DFT results

hydroxylated monoclinic (-111) HfO2 with surface densities of 2.3 × 10¹⁴ cm⁻² terminal OH, 2.3 × 10¹⁴ cm⁻² bridging OH and 2.3 × 10¹⁴ cm⁻² H2O, N atom (in C12H33HfN4; bonded to 2 C and Hf, and to Hf of the surface) of reacted Hf(NEtMe)4 (turned into C12H33HfN4 (with H from the slab, on Hf and O)), θ = 0.76 nm⁻²
functional: r²SCAN on r²SCAN+rVV10 geometries
remark: other products may be lower
Bader atomic charge q(N) in the electronic ground state: -1.26 e
final-state Bader charge of N, including the core-hole charge: -1.19 e
Bader electrons gained by the adsorbate upon core-hole creation (overestimates the charge transfer): 0.18

GaN(10-10), with one NH2 on each top Ga and one H on each top N, N atom (in CH5GaN; bonded to 2 H and Ga; accepting 2 H bonds from N) of the adsorbed product of the step N-GaMe2* + NH3 → N-GaMe(NH2)* + CH4 (earlier: GaMe3 binds at N-H and loses Me as CH4), coverage 1.01 per nm²
functional: r²SCAN on r²SCAN+rVV10 geometries
remark: the product may have lower forms
Bader atomic charge q(N) in the electronic ground state: -1.38 e
final-state Bader charge of N, including the core-hole charge: -1.27 e
Bader electrons gained by the adsorbate upon core-hole creation (overestimates the charge transfer): 0.24

aluminum nitride (AlN), boron-scandium pair (B_Al–Sc_Al), in the q = 0 charge state
functional: DFT-r2SCAN
QTAIM charge of a single N atom 1.0 Å away from the defect centre: -2.20 e
mean QTAIM charge q(N) of 2 atoms 2.3 Å from the centre of the defect: -2.31 e
mean QTAIM charge q(N) of 2 atoms 2.6 Å from the centre of the defect: -2.25 e
mean QTAIM charge q(Al) of 2 atoms 2.6 Å from the centre of the defect: 2.39 e
QTAIM charge of a single N atom 3.1 Å away from the defect centre: -2.32 e
mean QTAIM charge q(N) of 2 atoms 3.4 Å from the centre of the defect: -2.40 e